Simulation summary

Crystal	Symmetry	System	Theory	Remark	Result
Ta2N	P-3m1	free-standing [2-1-10] nanowire (d = 1.08 nm), 21-atom Ta14N7 repeat unit	RPBE on rescaled r2SCAN geometries	-	N(EF) 0.493 states/(eV atom)
Re	P6_3/mmc	isolated 0.72 nm thick (10-10) slab, 6-atomic-layer slab, Re-terminated on both sides with an unrelaxed first interlayer spacing of 0.80 Å	r2SCAN	-	N(EF) 1.01 states/(eV atom)
amorphous Mo72Si18N10	-	melt-quenched	LDA on PBEsol geometries	a learned potential made the glass	electronic density of states at the Fermi energy 0.68 states/(eV atom)
Zr2Si	I4/mcm	randomly placed Zr vacancies, 6.2 per 100 lattice sites, or 9% of the Zr sites, begun with parallel moments	r2SCAN on PBEsol geometries	from only one cell; not fully relaxed; this functional tends to overestimate metals' moments; relaxed without spin	N(EF) 0.64 states/(eV atom)
amorphous Ta45Ti30N25 (a-Ta45Ti30N25)	-	melt-quench model	LDA on PBEsol geometries	a learned potential made the glass	electronic density of states at the Fermi energy 0.70 states/(eV atom)
RhSi	Pnma	random distribution of interstitial carbon, N_defects/N_sites = 6.0/100	r2SCAN on PBEsol geometries	the interstitials may not be on their most stable site; a cell changed shape, which a film might not allow	N(EF) 0.27 states/(eV atom)
TaP	I4_1md	isolated 1.83 nm thick (100) slab, thickness of 11 atomic planes	r2SCAN	magnetic here, unlike the bulk, perhaps spuriously; functionals differ widely on its moments	N(EF) 0.166 states/(eV atom)
Al3Zr	I4/mmm	isolated 3.66 nm thick (001) slab, D0₂₃, 25 atomic layers, symmetric Al termination, cleaved 2.14 Å above the next Al–Zr plane	RPBE on rescaled r2SCAN geometries	-	N(EF) 0.369 states/(eV atom)
ScAl	Pm-3m	isolated 0.84 nm thick (100) slab, atomic layers: 5, termination: Al on both faces	r2SCAN	-	N(EF) 0.419 states/(eV atom)